Compound & Case & Method & Remark & Intrinsic E$_c$ from the steepest slope of the path (forward) [MV/cm] & Theoretical intrinsic coercivity from the steepest slope of the polarization-reversal path, backward [MV/cm] \\
\hline
Mn-substituted polar orthorhombic ZrO$_2$ with Mn on 9.38% of cation sites and 4.69% of the O sites vacant to compensate it & zero stress, one Zr$_{29}$Mn$_3$O$_{61}$ SQS supercell, coherent switching, oxygen moving across the cation planes, Pbcm pathway & GGA-PBEsol & the same calculation in r2SCAN+rVV10 missed its lab check; a more distorted form of the stress-free polar phase is lower; real films switch at far lower fields & 16.9 & 11.7 \\
wurtzite AlN with Lu on 50% of the cation sites & stress-free, one quasi-random Al24Lu24N48 cell, uniform polarization reversal through the layered hexagonal structure & r²SCAN & the same calculation in r2SCAN+rVV10 missed its lab check; real films switch at far lower fields & 12.6 & 12.7 \\
GaN (wurtzite) & (0001)-oriented film at +1% epitaxial strain, biaxial, uniform switching through the hexagonal layered (h-BN-type) phase & GGA-PBEsol & the same calculation in r2SCAN+rVV10 missed its lab check; real films switch at far lower fields & 41.3 & 41.3 \\
B-doped wurtzite AlN with B on 25% of cation sites, filling adjacent (0001) planes one after another & zero stress, Al$_{36}$B$_{12}$N$_{48}$ supercell, homogeneous polarization switching via the layered hexagonal phase & r²SCAN & the same calculation in r2SCAN+rVV10 missed its lab check; real films switch at far lower fields & 58.1 & 58.0 \\
zinc- and hafnium-codoped wurtzite GaN, with 25% and 25% of cation sites occupied, respectively & zero stress, single Ga$_{24}$Zn$_{12}$Hf$_{12}$N$_{48}$ SQS, homogeneous polarization switching via the nonpolar h-BN-like phase & r²SCAN & the same calculation in r2SCAN+rVV10 missed its lab check; real films switch at far lower fields & 17.5 & 18.5 \\
polar orthorhombic (Pca21) ZrO2 with Sr on 3.12% of the cation sites and compensating vacancies on 1.56% of the O sites & (001) film at +3% biaxial strain, one quasi-random Zr31SrO63 cell, uniform polarization reversal with oxygen crossing the cation planes, through Pbcm & GGA-PBEsol & the same calculation in r2SCAN+rVV10 missed its lab check; real films switch at far lower fields & 14.1 & 14.2 \\
polar orthorhombic (Pca21) ZrO2 with Ba on 3.12% of the cation sites and compensating vacancies on 1.56% of the O sites & stress-free, one quasi-random Zr31BaO63 cell, uniform polarization reversal with the polar and spacer layers swapping roles & GGA-PBEsol & the same calculation in r2SCAN+rVV10 missed its lab check; real films switch at far lower fields & 9.2 & 7.1 \\
Y,Nb-codoped polar orthorhombic ZrO$_2$ (Pca2₁) with 12.5% Y and 12.5% Nb on the cation sites & zero stress, one Zr$_{24}$Y$_4$Nb$_4$O$_{64}$ SQS supercell, coherent switching, oxygen moving across the cation planes, Pbcm pathway & GGA-PBEsol & the same calculation in r2SCAN+rVV10 missed its lab check; real films switch at far lower fields & 13.9 & 14.5 \\
wurtzite Al0.67Sc0.33N with Y on 8.33% of the cation sites & (0001) film at +3% biaxial strain, one quasi-random Al28Sc16Y4N48 cell, uniform polarization reversal through the layered hexagonal structure & r2SCAN+rVV10 & this method missed its lab check; real films switch at far lower fields & 10.1 & 10.2 \\
wurtzite GaN with La on 25% of the cation sites & stress-free, one quasi-random Ga36La12N48 cell, uniform polarization reversal through the layered hexagonal structure & r2SCAN+rVV10 & this method missed its lab check; real films switch at far lower fields & 34.6 & 33.5 \\
ZrO$_2$ (Pca2₁) & (111) film, +3% biaxial strain, homogeneous switching with exchange of the polar and spacer layers & GGA-PBEsol & the same calculation in r2SCAN+rVV10 missed its lab check; another path to the same state is lower; real films switch at far lower fields & 13.0 & 13.0 \\
wurtzite Ga0.75Sc0.25N with Gd on 2.08% of the cation sites & stress-free, one quasi-random Ga35Sc12GdN48 cell, uniform polarization reversal through the layered hexagonal structure & r²SCAN & the same calculation in r2SCAN+rVV10 missed its lab check; real films switch at far lower fields & 26.3 & 26.1 \\
wurtzite AlN containing 25 at.% scandium relative to total cations & uniform switching path through layered-hexagonal, (0001) film, ε$_{biax}$ = 0%, one quasirandom Al$_{36}$Sc$_{12}$N$_{48}$ cell & r2SCAN+rVV10 & this method missed its lab check; real films switch at far lower fields & 27.1 & 26.6 \\
Lu,Nb-codoped polar orthorhombic ZrO$_2$ (Pca2₁) with 3.12% Lu and 3.12% Nb on the cation sites & zero stress, one Zr$_{30}$LuNbO$_{64}$ SQS supercell, coherent switching path through the t-phase & GGA-PBEsol & the same calculation in r2SCAN+rVV10 missed its lab check; real films switch at far lower fields & 10.4 & 10.4 \\
Ti-alloyed polar Pca2₁ ZrO$_2$ with Ti on 6.25% of cation sites & biaxially strained (0%) (001) film, single Zr$_{30}$Ti$_2$O$_{64}$ SQS, coherent polarization reversal, O-crossing path through Pbcm (cation planes traversed) & GGA-PBEsol & the same calculation in r2SCAN+rVV10 missed its lab check; real films switch at far lower fields & 13.7 & 13.7 \\
Ge-alloyed polar Pca2₁ ZrO$_2$ with Ge on 3.12% of cation sites & zero stress, one Zr$_{31}$GeO$_{64}$ SQS supercell, coherent switching path through the t-phase & LDA & the same calculation in r2SCAN+rVV10 missed its lab check; real films switch at far lower fields & 10.1 & 10.0 \\
Mg-substituted polar orthorhombic ZrO$_2$ with Mg on 9.38% of cation sites and 4.69% of the O sites vacant to compensate it & zero stress, one Zr$_{29}$Mg$_3$O$_{61}$ SQS supercell, coherent switching path through the t-phase & GGA-PBEsol & the same calculation in r2SCAN+rVV10 missed its lab check; a more distorted form of the stress-free polar phase is lower; probably an upper bound; real films switch at far lower fields & 7.8 & 6.0 \\
calcium- and tantalum-codoped wurtzite AlN, with 8.33% and 4.17% of cation sites occupied, respectively & zero stress, single Al$_{42}$Ca$_4$Ta$_2$N$_{48}$ SQS, homogeneous polarization switching via the nonpolar h-BN-like phase & LDA & the same calculation in r2SCAN+rVV10 missed its lab check; real films switch at far lower fields & 20.8 & 21.1 \\
Sr-substituted polar orthorhombic HfO$_2$ with Sr on 3.12% of cation sites and 1.56% of the O sites vacant to compensate it & biaxially strained (-3%) (001) film, single Hf$_{31}$SrO$_{63}$ SQS, coherent polarization reversal, O-crossing path through Pbcm (cation planes traversed) & r2SCAN+rVV10 & this method missed its lab check; real films switch at far lower fields & 21.9 & 19.5 \\
polar orthorhombic (Pca21) ZrO2 with Gd on 6.25% of the cation sites and Ta on 6.25% of the cation sites & stress-free, one quasi-random Zr28Gd2Ta2O64 cell, uniform polarization reversal with oxygen crossing the cation planes, through Pbcm & r2SCAN+rVV10 & this method missed its lab check; real films switch at far lower fields & 13.6 & 13.7 \\
Lu,Ta-codoped polar orthorhombic HfO$_2$ (Pca2₁) with 6.25% Lu and 6.25% Ta on the cation sites & all stresses relaxed to zero, one SQS model Hf$_{28}$Lu$_2$Ta$_2$O$_{64}$, homogeneous (not domain-wall) switching with polar and spacer layers swapped & GGA-PBEsol & the same calculation in r2SCAN+rVV10 missed its lab check; another path to the same state is lower; real films switch at far lower fields & 15.5 & 15.1 \\
wurtzite GaN containing 50 at.% yttrium relative to total cations & zero stress, single Ga$_{24}$Y$_{24}$N$_{48}$ SQS, homogeneous polarization switching via the nonpolar h-BN-like phase & r2SCAN+rVV10 & this method missed its lab check; real films switch at far lower fields & 14.7 & 14.4 \\
w-GaN:(Mg,O) with Mg substituting 8.33% of cations and O substituting 8.33% of anions & zero stress, single Ga$_{44}$Mg$_4$N$_{44}$O$_4$ SQS, homogeneous polarization switching via the nonpolar h-BN-like phase & r²SCAN & the same calculation in r2SCAN+rVV10 missed its lab check; real films switch at far lower fields & 38.0 & 37.8 \\
magnesium- and tantalum-codoped wurtzite AlN, with 8.33% and 4.17% of cation sites occupied, respectively & zero stress, single Al$_{42}$Mg$_4$Ta$_2$N$_{48}$ SQS, homogeneous polarization switching via the nonpolar h-BN-like phase & LDA & the same calculation in r2SCAN+rVV10 missed its lab check; real films switch at far lower fields & 20.7 & 21.2 \\
polar orthorhombic (Pca21) Hf0.5Zr0.5O2 with La on 12.5% of the cation sites and F on 6.25% of the anion sites & stress-free, one quasi-random Hf14Zr14La4O60F4 cell, uniform polarization reversal with oxygen crossing the cation planes, through Pbcm & LDA & the same calculation in r2SCAN+rVV10 missed its lab check; real films switch at far lower fields & 17.3 & 15.2 \\
Ca-substituted polar orthorhombic Hf$_{0.5}$Zr$_{0.5}$O$_2$ with Ca on 3.12% of cation sites and 1.56% of the O sites vacant to compensate it & (111) film, -1% biaxial strain, Zr$_{16}$Hf$_{15}$CaO$_{63}$ SQS cell, homogeneous polarization switching via the tetragonal phase & r2SCAN+rVV10 & this method missed its lab check; real films switch at far lower fields & 10.2 & 10.1 \\
polar orthorhombic (Pca21) HfO2 with Mg on 3.12% of the cation sites and compensating vacancies on 1.56% of the O sites & stress-free, one quasi-random Hf31MgO63 cell, uniform polarization reversal with the polar and spacer layers swapping roles & GGA-PBEsol & the same calculation in r2SCAN+rVV10 missed its lab check; another path to the same state is lower; real films switch at far lower fields & 17.4 & 15.0 \\
wurtzite Al$_{0.75}$Sc$_{0.25}$N containing 16.7 at.% yttrium relative to total cations & uniform switching path through layered-hexagonal, (0001) film, ε$_{biax}$ = -3%, one quasirandom Al$_{28}$Sc$_{12}$Y$_8$N$_{48}$ cell & GGA-PBEsol & the same calculation in r2SCAN+rVV10 missed its lab check; real films switch at far lower fields & 43.3 & 42.2 \\
w-GaN:(Zn,O) with Zn substituting 2.08% of cations and O substituting 2.08% of anions & zero stress, single Ga$_{47}$ZnN$_{47}$O SQS, homogeneous polarization switching via the nonpolar h-BN-like phase & LDA & the same calculation in r2SCAN+rVV10 missed its lab check; real films switch at far lower fields & 40.7 & 40.7 \\
polar orthorhombic (Pca2_1) HfO$_2$, Mo on 12.5% of cation sites, compensating cation vacancies on 6.25% of cation sites & zero stress, one Hf$_{26}$Mo$_4$O$_{64}$ SQS supercell, coherent switching, oxygen moving across the cation planes, Pbcm pathway & r2SCAN+rVV10 & this method missed its lab check; real films switch at far lower fields & 23.7 & 21.8 \\
polar orthorhombic (Pca21) Hf0.5Zr0.5O2 with Si on 3.12% of the cation sites & stress-free, one quasi-random Zr16Hf15SiO64 cell, uniform polarization reversal through the tetragonal structure & r²SCAN & the same calculation in r2SCAN+rVV10 missed its lab check; real films switch at far lower fields & 8.9 & 7.9 \\
Y,Ta-codoped polar orthorhombic ZrO$_2$ (Pca2₁) with 3.12% Y and 3.12% Ta on the cation sites & zero stress, one Zr$_{30}$YTaO$_{64}$ SQS supercell, coherent switching, oxygen moving across the cation planes, Pbcm pathway & r2SCAN+rVV10 & this method missed its lab check; real films switch at far lower fields & 13.8 & 14.0 \\